[Stillinger-Weber (force field)] Cd3Zn3S5Se (P3m1), +1% uniaxial strain along [11-20]: energy relative to the unstrained structure = 0.752 meV per atom, σ_uniaxial (tensile > 0) = 1.046 GPa
[rigid-ion Morse (force field)] tetragonal TiZrBa₂O₆ (P4/mmm), under uniaxial strain of -0.75% in the [110] direction: energy relative to the unstrained structure = 0.607 meV per atom, σ_uniaxial (tensile > 0) = -1.873 GPa
[PET-OMAD-S (machine-learned potential)] argutite (GeO₂), [001] axis strained by +1.5%, remaining dimensions unchanged: energy relative to the unstrained structure = 3.366 meV per atom, σ_uniaxial (tensile > 0) = 7.513 GPa
[GGA-PBE] monoclinic AlGaLi₂O₄ (C2/m), (001)-plane biaxial strain: +3%, cell clamped out of plane: energy relative to the unstrained structure = 13.42 meV per atom, average in-plane normal stress (+ tensile, − compressive) = 7.962 GPa
[PET-MAD-S 1.6 (machine-learned potential)] monoclinic MoTaN₂ (C2/m), under uniaxial strain of -0.8% in the [010] direction: energy relative to the unstrained structure = 0.825 meV per atom, σ_uniaxial (tensile > 0) = -3.062 GPa
[rigid-ion Morse (force field)] tetragonal Ti₂SrBaO₆ (P4/mmm), under uniaxial strain of +0.5% in the [001] direction: energy relative to the unstrained structure = 0.135 meV per atom, σ_uniaxial (tensile > 0) = 0.717 GPa
[PET-MAD-S 1.6 (machine-learned potential)] orthorhombic NiPdSi₂ (Pmn2₁), -2% isotropic strain within the (100) plane: energy relative to the unstrained structure = 5.631 meV per atom, average in-plane normal stress (+ tensile, − compressive) = -3.297 GPa
[GFN1-xTB (tight binding)] monoclinic Sn₂GeSi₅ (Cm), under uniaxial strain of +2.4% in the [001] direction: energy relative to the unstrained structure = 2.819 meV per atom, σ_uniaxial (tensile > 0) = 1.608 GPa